With PET-OMat-S+D3(BJ) (machine-learned potential), we obtain for monoclinic Ga<sub>2</sub>Se<sub>3</sub> a formation energy per atom of -0.6 eV per atom. Experiment gives Ga2Se3 (phase not stated) a formation enthalpy of -406 kJ/mol, or -0.8416 eV/atom.

Calculations on Ga<sub>6</sub>P<sub>5</sub>Sb in Cm with r²SCAN+rVV10 yield a formation energy per atom of -0.3 eV per atom.

With vdW-DF, we obtain for Ba2ZnO3 in C2/c a formation energy per atom of -2.6 eV per atom.

With PET-OMat-S (machine-learned potential), we obtain for TiTa<sub>3</sub>C<sub>3</sub>Si in Cm a formation energy per atom of -0.4 eV per atom.

Calculations on PdLaSi in P2<sub>1</sub>3 with r2SCAN meta-GGA yield a formation energy per atom of -1.0 eV per atom.

Calculations on GdKS<sub>2</sub> in R-3m with SevenNet-0 (machine-learned potential) yield a formation energy per atom of -1.9 eV per atom.

Calculations on ThSe<sub>2</sub>Cl<sub>2</sub> in C2/m with r²SCAN+D3(BJ) yield a formation energy per atom of -1.9 eV per atom.

With r2SCAN meta-GGA, we obtain for Cu<sub>8</sub>Ti in I4/mmm a formation energy per atom of 0.0 eV per atom.

With PET-OMat-S+D3(BJ) (machine-learned potential), we obtain for ordered MoSe<sub>1.5</sub>Te<sub>0.5</sub> in C2/m a formation energy per atom of -0.6 eV per atom.

Calculations on ordered Ba<sub>0.5</sub>Sr<sub>0.5</sub>Al in Cmcm with rev-vdW-DF2 (remark: doubtful: it includes the strain energy of another functional's geometry) yield a formation energy per atom of -0.2 eV per atom.

Calculations on FePtCo2Mn8 in Pm with GGA-PBEsol (remark: doubtful) yield a formation energy per atom of 0.0 eV per atom.

Calculations on CuNi<sub>2</sub>Co<sub>2</sub> in P-3m1 with r2SCAN meta-GGA (remark: doubtful: it includes the strain energy of another functional's geometry) yield a formation energy per atom of 0.0 eV per atom.

Calculations on CdMgSSe in Cm with HSE06 hybrid DFT yield a formation energy per atom of -1.1 eV per atom.

With BEEF-vdW, we obtain for ordered Hg<sub>0.75</sub>Zn<sub>0.25</sub>Te in Pc a formation energy per atom of -0.1 eV per atom.

With GGA-PBEsol, we obtain for Bi<sub>2</sub>ZrHf<sub>3</sub>As<sub>2</sub> in P3m1 a formation energy per atom of -0.7 eV per atom.

With r²SCAN+D3(BJ), we obtain for SnZn<sub>2</sub>SiAs<sub>4</sub> in I-42m a formation energy per atom of -0.2 eV per atom.

With PET-OMat-S (machine-learned potential), we obtain for GaCr<sub>2</sub>N in R3m a formation energy per atom of -0.3 eV per atom.

With GGA-PBEsol, we obtain for CoRu<sub>4</sub>Mo in P-6m2 a formation energy per atom of 0.1 eV per atom.

Calculations on Ni<sub>2</sub>NbSi<sub>2</sub> in I4/mmm with GGA-PBEsol yield a formation energy per atom of -0.7 eV per atom.

Calculations on an ultrathin sheet of ordered WS<sub>1.4</sub>Se<sub>0.6</sub> in Cm (1L) with rVV10 yield a formation energy per atom of -0.7 eV per atom.

Calculations on SrTe3 in P-421m with GGA-PBEsol yield a formation energy per atom of -0.8 eV per atom.

With SevenNet-0 (machine-learned potential), we obtain for Cu<sub>3</sub>Pt<sub>5</sub> in R-3m a formation energy per atom of -0.1 eV per atom.

Calculations on an ultrathin sheet of PtMnSe<sub>4</sub> in C2/m (1L) with HSE06 hybrid DFT (remark: not the ground state; doubtful: it includes the strain energy of another functional's geometry) yield a formation energy per atom of -0.5 eV per atom.

With MACE-MPA-0+D3(BJ) (machine-learned potential), we obtain for BiLa<sub>3</sub>O<sub>3</sub> in C2/m a formation energy per atom of -3.0 eV per atom.

Calculations on Zn<sub>2</sub>HgMgSe<sub>4</sub> in I-4 with HSE06 hybrid DFT yield a formation energy per atom of -0.9 eV per atom.

With GGA-PBEsol, we obtain for NiCdRbCsF<sub>6</sub> in F-43m (remark: not the ground state) a formation energy per atom of -2.3 eV per atom.

With optB88-vdW, we obtain for TaHfGe in P4/nmm (remark: doubtful: it includes the strain energy of another functional's geometry) a formation energy per atom of -0.5 eV per atom.

With r2SCAN meta-GGA, we obtain for ThBa2Li2S5 in C2/m, #12 a formation energy per atom of -2.2 eV per atom.

Calculations on Cu3AuInSb in R3m with PET-MAD-S 1.6 (machine-learned potential) yield a formation energy per atom of 0.1 eV per atom.

With r²SCAN+D3(BJ), we obtain for CoC<sub>4</sub>N<sub>2</sub>H<sub>8</sub>O<sub>4</sub> in C2/m a formation energy per atom of -0.6 eV per atom.

With HSE06 hybrid DFT, we obtain for NiAl<sub>8</sub>MoTiTa in P3m1 (remark: doubtful: it includes the strain energy of another functional's geometry) a formation energy per atom of -0.3 eV per atom.

Calculations on Hf4TiMoSi4 in P4/m with r2SCAN meta-GGA yield a formation energy per atom of -0.8 eV per atom.